Computed values

According to r2SCAN, a neutral vacant oxygen site (Va(O)) in BiMg2O2(PO4) (space group Cmcm) (O-rich limit) has a formation energy of 4.58 eV.
At the RPBE level, a (11-20)-oriented Mo2Fe3Si surface (space group P63/mmc) shows an adsorption energy of N by RPBE of -1.66 eV.
According to r2SCAN, Mn3N (space group P6322) has a density of 6.25 g/cm³, an energy above competing phases of 45 meV/atom, a cohesive energy of 3.95 eV/atom and a states at Fermi level of 0.46 per eV per atom.
According to G₀W₀@r2SCAN (with r2SCAN's spin-orbit coupling added), Li2Pb2S3 (space group P-3m1) has a calculated least direct gap by G0W0 with spin-orbit coupling of 1.72 eV and a calculated excess of the least direct gap over the band gap by G0W0 with spin-orbit coupling of 0.17 eV.
According to HSE06, double perovskite Ca2MgWO6 has a calculated least direct gap of 4.96 eV and a calculated band gap with spin-orbit coupling of 4.80 eV.
At the r2SCAN level, Ti10Si3As3 (space group P-62m) shows a formation energy of -0.89 eV per atom.
At the r2SCAN level, Hf3Be2B4 (space group C2/m) shows a density of 10.27 g/cm³, an energy above competing phases of 16 meV/atom, a cohesive energy of 6.52 eV/atom and a states at Fermi level of 0.26 per eV per atom.
According to RPBE, the (0001) surface of CuGeAsTe (space group R3m) (remark: relaxed again to a volume 9% larger than its try's) has an adsorption energy of H by RPBE of 0.18 eV.